First-principles data

We ran PET-OMat-S (machine-learned potential) on NiZnAs (Pmn2_1) and found that its bulk modulus is 98 GPa.
When K2TiBr6 (potassium hexabromotitanate(IV)) (I4/m) is calculated with GGA-PBEsol, the bulk modulus is 13 GPa.
When Nb8Tl (I4/mmm) is calculated with PET-OMAD-S (machine-learned potential), the bulk modulus is 145 GPa.
We ran MACE-MPA-0+D3(BJ) (machine-learned potential) on Ba2CdPBi (Cmc21) and found that its bulk modulus is 36 GPa.
We ran PET-OMat-S (machine-learned potential) on Lu2SnSe (R-3m) and found that its bulk modulus is 63 GPa.
We ran SevenNet-0 (machine-learned potential) on IrNi3 (C2/m) and found that its bulk modulus is 262 GPa.
When NiF3 (nickel(III) fluoride) (Pm-3m) is calculated with SOGGA, the bulk modulus is 110 GPa.
We ran GGA-PBEsol on RbLiMgSe2 (I-4m2) and found that its bulk modulus is 24 GPa.